{"formula": "monoclinic zirconium(IV) oxide", "sg": "P21/c", "xc": "HSE06@PBE", "calculated band gap [eV]": 5.58, "experiment": "band gap 5.83 eV (monoclinic, direct)"}